DFT results

Crystal & Symmetry & Theory & Volume [Å³/atom] \\
\hline
LiTiRuBi & F-43m & PBEsol & 16 \\
MgHgS$_{2}$ & Cm & HSE06 & 24 \\